First-principles data

r2SCAN+rVV10 predicts that Ge5Te6 (Pm) (temperature: 300) has a relative weight of four-phonon processes in the scattering of heat-conducting phonons at room temperature (r2SCAN Boltzmann transport) of 9.0 % and a cutoff MFP giving half of the total lattice thermal conductivity at room temperature by the BTE with the r2SCAN meta-GGA of 29.6 nm.
DFT-r2SCAN gives ordered Sc₁.₅Al₀.₅N (Cmcm) (temperature: 300) a relative weight of four-phonon processes in the scattering of heat-conducting phonons at room temperature (r2SCAN Boltzmann transport) of 6.9 %, a cutoff MFP giving half of the total lattice thermal conductivity at room temperature by the BTE with the r2SCAN meta-GGA of 35.2 nm and a r2SCAN isotope effect P = (κ_pure − κ_nat)/κ_nat on the lattice thermal conductivity at room temperature of 0.03 %.
DFT-r2SCAN gives Y₂CTe (R-3m) (temperature: 300) a relative weight of four-phonon processes in the scattering of heat-conducting phonons at room temperature (r2SCAN Boltzmann transport) of 7.4 % and a cutoff MFP giving half of the total lattice thermal conductivity at room temperature by the BTE with the r2SCAN meta-GGA of 16.3 nm.
DFT-r2SCAN predicts that CaGd2Te4 (C2/m) (temperature: 300) has a relative weight of four-phonon processes in the scattering of heat-conducting phonons at room temperature (r2SCAN Boltzmann transport) of 7.1 % and a cutoff MFP giving half of the total lattice thermal conductivity at room temperature by the BTE with the r2SCAN meta-GGA of 29.7 nm.
r2SCAN+rVV10 gives Mn₂V₃O₈ (P6₃mc) (temperature: 300) a relative weight of four-phonon processes in the scattering of heat-conducting phonons at room temperature (r2SCAN Boltzmann transport) of 3.4 % and a cutoff MFP giving half of the total lattice thermal conductivity at room temperature by the BTE with the r2SCAN meta-GGA of 24.9 nm.
DFT-r2SCAN gives zinc-blende InSb (F-43m) (temperature: 300) a relative weight of four-phonon processes in the scattering of heat-conducting phonons at room temperature (r2SCAN Boltzmann transport) of 20.4 %, a cutoff MFP giving half of the total lattice thermal conductivity at room temperature by the BTE with the r2SCAN meta-GGA of 324.0 nm and a r2SCAN isotope effect P = (κ_pure − κ_nat)/κ_nat on the lattice thermal conductivity at room temperature of 0.65 %.
DFT-r2SCAN predicts that CuMnGaSe₃ (Cc) (temperature: 300) has a relative weight of four-phonon processes in the scattering of heat-conducting phonons at room temperature (r2SCAN Boltzmann transport) of 14.0 % and a cutoff MFP giving half of the total lattice thermal conductivity at room temperature by the BTE with the r2SCAN meta-GGA of 114.8 nm.
DFT-r2SCAN gives CuGaTeSe (Pmm2) (temperature: 300) a relative weight of four-phonon processes in the scattering of heat-conducting phonons at room temperature (r2SCAN Boltzmann transport) of 13.8 % and a cutoff MFP giving half of the total lattice thermal conductivity at room temperature by the BTE with the r2SCAN meta-GGA of 92.4 nm.
DFT-r2SCAN gives Sc₃SbTe₃ (Pm-3m) (temperature: 300) a relative weight of four-phonon processes in the scattering of heat-conducting phonons at room temperature (r2SCAN Boltzmann transport) of 11.3 % and a cutoff MFP giving half of the total lattice thermal conductivity at room temperature by the BTE with the r2SCAN meta-GGA of 19.0 nm.
r2SCAN+rVV10 predicts that ZrTeSe (P2₁/m) (temperature: 300) has a relative weight of four-phonon processes in the scattering of heat-conducting phonons at room temperature (r2SCAN Boltzmann transport) of 6.0 % and a cutoff MFP giving half of the total lattice thermal conductivity at room temperature by the BTE with the r2SCAN meta-GGA of 44.7 nm.
r2SCAN+D4 gives Sb₈Te₉ (R-3m) a relative weight of four-phonon processes in the scattering of heat-conducting phonons at room temperature (r2SCAN Boltzmann transport) of 11.6 % and a cutoff MFP giving half of the total lattice thermal conductivity at room temperature by the BTE with the r2SCAN meta-GGA of 9.6 nm.
r2SCAN+rVV10 gives Sn₃Te₄ (R-3m) (temperature: 300) a relative weight of four-phonon processes in the scattering of heat-conducting phonons at room temperature (r2SCAN Boltzmann transport) of 8.6 % and a cutoff MFP giving half of the total lattice thermal conductivity at room temperature by the BTE with the r2SCAN meta-GGA of 15.7 nm.
DFT-r2SCAN gives La2SnO (Cmcm) (temperature: 300) a relative weight of four-phonon processes in the scattering of heat-conducting phonons at room temperature (r2SCAN Boltzmann transport) of 10.0 % and a cutoff MFP giving half of the total lattice thermal conductivity at room temperature by the BTE with the r2SCAN meta-GGA of 23.1 nm.
r2SCAN+rVV10 predicts that Cu₂BeGeTe₄ (I-42m) (temperature: 300) has a relative weight of four-phonon processes in the scattering of heat-conducting phonons at room temperature (r2SCAN Boltzmann transport) of 14.8 % and a cutoff MFP giving half of the total lattice thermal conductivity at room temperature by the BTE with the r2SCAN meta-GGA of 202.2 nm.
DFT-r2SCAN gives MnPdCr₄S₈ (F-43m) (temperature: 300) a relative weight of four-phonon processes in the scattering of heat-conducting phonons at room temperature (r2SCAN Boltzmann transport) of 3.7 % and a cutoff MFP giving half of the total lattice thermal conductivity at room temperature by the BTE with the r2SCAN meta-GGA of 16.7 nm.
r2SCAN+rVV10 predicts that Gd₂Ni₂Cl (P6₃/mmc) (temperature: 300) has a relative weight of four-phonon processes in the scattering of heat-conducting phonons at room temperature (r2SCAN Boltzmann transport) of 11.6 % and a cutoff MFP giving half of the total lattice thermal conductivity at room temperature by the BTE with the r2SCAN meta-GGA of 5.4 nm.
DFT-r2SCAN predicts that Mn₅PdS₈ (C2/m) (temperature: 300) has a relative weight of four-phonon processes in the scattering of heat-conducting phonons at room temperature (r2SCAN Boltzmann transport) of 5.0 % and a cutoff MFP giving half of the total lattice thermal conductivity at room temperature by the BTE with the r2SCAN meta-GGA of 61.3 nm.
r2SCAN+rVV10 predicts that Sc₂SiSe (I4₁/amd) (temperature: 300, grain: 20) has a relative weight of four-phonon processes in the scattering of heat-conducting phonons at room temperature (r2SCAN Boltzmann transport) of 8.8 % and a cutoff MFP giving half of the total lattice thermal conductivity at room temperature by the BTE with the r2SCAN meta-GGA of 34.7 nm.
DFT-r2SCAN predicts that rutile MnF₂ (temperature: 300) has a relative weight of four-phonon processes in the scattering of heat-conducting phonons at room temperature (r2SCAN Boltzmann transport) of 16.0 % and a cutoff MFP giving half of the total lattice thermal conductivity at room temperature by the BTE with the r2SCAN meta-GGA of 10.8 nm.
DFT-r2SCAN predicts that Ba₃InN (Amm2) (temperature: 300) has a relative weight of four-phonon processes in the scattering of heat-conducting phonons at room temperature (r2SCAN Boltzmann transport) of 13.7 % and a cutoff MFP giving half of the total lattice thermal conductivity at room temperature by the BTE with the r2SCAN meta-GGA of 5.0 nm.
DFT-r2SCAN gives Gd₃CuO₆ (P-1) (temperature: 300) a relative weight of four-phonon processes in the scattering of heat-conducting phonons at room temperature (r2SCAN Boltzmann transport) of 15.0 % and a cutoff MFP giving half of the total lattice thermal conductivity at room temperature by the BTE with the r2SCAN meta-GGA of 15.7 nm.
DFT-r2SCAN gives Y₃GaSe₂ (C2/m) (temperature: 300, grain: 20) a relative weight of four-phonon processes in the scattering of heat-conducting phonons at room temperature (r2SCAN Boltzmann transport) of 12.6 % and a cutoff MFP giving half of the total lattice thermal conductivity at room temperature by the BTE with the r2SCAN meta-GGA of 34.0 nm.
DFT-r2SCAN predicts that MnGe₂Se₄ (Pnma) (temperature: 300) has a relative weight of four-phonon processes in the scattering of heat-conducting phonons at room temperature (r2SCAN Boltzmann transport) of 14.3 % and a cutoff MFP giving half of the total lattice thermal conductivity at room temperature by the BTE with the r2SCAN meta-GGA of 11.6 nm.
DFT-r2SCAN predicts that CrGeO₄ (Cmmm) (temperature: 300) has a relative weight of four-phonon processes in the scattering of heat-conducting phonons at room temperature (r2SCAN Boltzmann transport) of 3.1 %, a cutoff MFP giving half of the total lattice thermal conductivity at room temperature by the BTE with the r2SCAN meta-GGA of 38.9 nm and a r2SCAN isotope effect P = (κ_pure − κ_nat)/κ_nat on the lattice thermal conductivity at room temperature of 2.38 %.
DFT-r2SCAN gives LaCoN3 (P4bm) (temperature: 300) a relative weight of four-phonon processes in the scattering of heat-conducting phonons at room temperature (r2SCAN Boltzmann transport) of 9.1 %, a cutoff MFP giving half of the total lattice thermal conductivity at room temperature by the BTE with the r2SCAN meta-GGA of 15.2 nm and a r2SCAN isotope effect P = (κ_pure − κ_nat)/κ_nat on the lattice thermal conductivity at room temperature of 0 %.
DFT-r2SCAN gives Pd₆Ag₃Sn (C2/m) (temperature: 300) a relative weight of four-phonon processes in the scattering of heat-conducting phonons at room temperature (r2SCAN Boltzmann transport) of 10.8 % and a cutoff MFP giving half of the total lattice thermal conductivity at room temperature by the BTE with the r2SCAN meta-GGA of 5.5 nm.
DFT-r2SCAN gives Cd₃MnTe₄ (I-42m) (temperature: 300, grain: 50) a relative weight of four-phonon processes in the scattering of heat-conducting phonons at room temperature (r2SCAN Boltzmann transport) of 28.0 %, a cutoff MFP giving half of the total lattice thermal conductivity at room temperature by the BTE with the r2SCAN meta-GGA of 216.6 nm and a proportion of κ_lat remaining with grain-boundary scattering in 50 nm grains at room temperature (r²SCAN meta-GGA) of 32.1 %.
DFT-r2SCAN gives Y₃In₅O₁₂ (Ia-3d) a relative weight of four-phonon processes in the scattering of heat-conducting phonons at room temperature (r2SCAN Boltzmann transport) of 5.0 %.
DFT-r2SCAN predicts that SnV₂O₆ (P4₂/mnm) (temperature: 300) has a relative weight of four-phonon processes in the scattering of heat-conducting phonons at room temperature (r2SCAN Boltzmann transport) of 10.1 % and a cutoff MFP giving half of the total lattice thermal conductivity at room temperature by the BTE with the r2SCAN meta-GGA of 12.7 nm.
r2SCAN+D4 gives GeSe (Cmcm) a relative weight of four-phonon processes in the scattering of heat-conducting phonons at room temperature (r2SCAN Boltzmann transport) of 27.4 %, a cutoff MFP giving half of the total lattice thermal conductivity at room temperature by the BTE with the r2SCAN meta-GGA of 17.7 nm and a relative increase in κph at room temperature with all elements monoisotopic (r²SCAN including dispersion forces) of 3.6 %.
DFT-r2SCAN predicts that Sc₂CS (P6₃/mmc) (temperature: 300) has a relative weight of four-phonon processes in the scattering of heat-conducting phonons at room temperature (r2SCAN Boltzmann transport) of 5.6 % and a cutoff MFP giving half of the total lattice thermal conductivity at room temperature by the BTE with the r2SCAN meta-GGA of 24.8 nm.
DFT-r2SCAN predicts that Cu₂SnSe₂S (Cc) (temperature: 300, grain: 20) has a relative weight of four-phonon processes in the scattering of heat-conducting phonons at room temperature (r2SCAN Boltzmann transport) of 12.6 % and a cutoff MFP giving half of the total lattice thermal conductivity at room temperature by the BTE with the r2SCAN meta-GGA of 135.5 nm.